First-principles data

Formula; Case; Functional; Remark; Result
indium gallium oxide (amorphous, 1 In per 1 Ga); metal atom (of those within 4 Å) whose 1s level changes most at interstitial H (charge +1); r2SCAN ΔSCF; "not checked against measurements; a learned potential made the glass; some sites include a lasting rearrangement of the glass"; "1σ width of the Ga 2p core-level shift (CLS) distribution for the 13 sites where that species is Ga 0.27 eV; 1σ width of the In 3d core-level shift (CLS) distribution for the 19 sites where that species is In 0.25 eV"
amorphous In-Ga-Zn oxide (In:Ga:Zn = 1:4:1); "O atom (bonded to 3 Ga; 2.94 Å from the defect) at an O vacancy (charge 0; the missing O was bonded to 3 Ga; nearest metals Ga at 2.2 Å, Ga at 2.3 Å, Ga at 2.3 Å, Zn at 2.8 Å and Ga at 3.1 Å)"; r2SCAN meta-GGA; "such values missed their lab check; a learned potential made the glass; includes a lasting rearrangement of the glass"; "electric quadrupole coupling constant C_Q of the O-17 nucleus 6.32 MHz; asymmetry parameter η of the electric field gradient tensor 0.40"
amorphous 1:1:4 indium-gallium-zinc oxide; O atom (bonded to 1 In, 1 Ga and 2 Zn at 1.98 to 2.22 Å), no defects, quench #6; r2SCAN with semicore states; "such values missed their lab check; a learned potential made the glass"; electric quadrupole coupling constant C_Q of the O-17 nucleus 1.66 MHz
the reaction IrCl(CO)3* → IrCl(CO)2* + CO* on Al/Ir-terminated IrAl(110) precovered with 7.8 H per nm²; 1.02 nm² cell; rev-vdW-DF2; "this method missed its lab check on clean surfaces' barriers; a bond is so stretched that an adsorbate may be little more than its pieces; an adsorbed state may be short-lived; the layer rearranges into a higher form than its reference, and a lower one may exist; further bonds break past the saddle"; activation energy (Ea) relative to the adsorbed reactant state 0.49 eV